First-principles data

Crystal, Space group, Method, Mean electronic relative permittivity, Long-wavelength refractive index (mean over directions)
F2H4KNa5, "Cm, monoclinic", r2SCAN meta-GGA, 2.474, 1.573
Br4CsI2In2Y, "P1, triclinic", r2SCAN meta-GGA, 3.971, 1.993